formula  symmetry  case  theory  work function [eV]
ordered W1.5Mo0.5Cr  No. 123  (101) facet, 8.7 Å film  hybrid DFT (HSE06)  4.24